monolayer MoTe2 with an adsorbed Mn_3 cluster (lowest form found, unreacted with the surface) was studied in rev-vdW-DF2 (remark: the same calculation in r2SCAN+rVV10 missed its lab check; an atom lies within the surface; rests on an intact structure that is metastable against reacting with the surface), where its cluster binding energy per atom with respect to atoms in vacuum (> 0 if bound) equals 1.81 eV.